Calculated properties

Within r2SCAN meta-GGA, Bi2CaO6 [P-31m] (temperature: 600 K) is found to have an a-axis κ_ph within one 100 nm crystallite of 3.1 W/(m K), a b-axis lattice thermal conductivity of a single 100 nm grain of 3.1 W/(m K) and a lattice contribution to the thermal conductivity along c within one grain of size 100 nm of 1.6 W/(m K).
Within r2SCAN meta-GGA, Ga2BaSiS6 [P1] (temperature: 600 K) is found to have an a-axis κ_ph within one 100 nm crystallite of 0.52 W/(m K), a b-axis lattice thermal conductivity of a single 100 nm grain of 0.57 W/(m K) and a lattice contribution to the thermal conductivity along c within one grain of size 100 nm of 0.54 W/(m K).
Within r2SCAN meta-GGA, CsSiP2O7F [P21] (temperature: 600 K) is found to have an a-axis κ_ph within one 100 nm crystallite of 2.2 W/(m K), a b-axis lattice thermal conductivity of a single 100 nm grain of 1.1 W/(m K) and a lattice contribution to the thermal conductivity along c within one grain of size 100 nm of 0.51 W/(m K).
Within r2SCAN meta-GGA, Fe2Ca11N10 [Cm] (temperature: 300 K) is found to have an a-axis κ_ph within one 100 nm crystallite of 3.1 W/(m K), a b-axis lattice thermal conductivity of a single 100 nm grain of 2.1 W/(m K) and a lattice contribution to the thermal conductivity along c within one grain of size 100 nm of 1.5 W/(m K).
BaB2Se4 [Cc] (at 600 K) was studied in r2SCAN+rVV10, where its a-axis κ_ph within one 100 nm crystallite equals 0.41 W/(m K), its b-axis lattice thermal conductivity of a single 100 nm grain equals 0.36 W/(m K) and its lattice contribution to the thermal conductivity along c within one grain of size 100 nm equals 0.77 W/(m K).
BiNi2BP2O10 [P21/m] (at 600 K) was studied in r2SCAN+U, where its a-axis κ_ph within one 100 nm crystallite equals 1.5 W/(m K), its b-axis lattice thermal conductivity of a single 100 nm grain equals 1.5 W/(m K) and its lattice contribution to the thermal conductivity along c within one grain of size 100 nm equals 1.7 W/(m K).
Within r2SCAN meta-GGA, AlCa2GeP [P21/m] (temperature: 300 K) is found to have an a-axis κ_ph within one 100 nm crystallite of 1.3 W/(m K), a b-axis lattice thermal conductivity of a single 100 nm grain of 2.3 W/(m K) and a lattice contribution to the thermal conductivity along c within one grain of size 100 nm of 1.2 W/(m K).
CaBa2P2 [P21/c] (temperature: 300 K) was studied in r2SCAN+rVV10, where its a-axis κ_ph within one 100 nm crystallite equals 0.73 W/(m K), its b-axis lattice thermal conductivity of a single 100 nm grain equals 0.90 W/(m K) and its lattice contribution to the thermal conductivity along c within one grain of size 100 nm equals 0.85 W/(m K).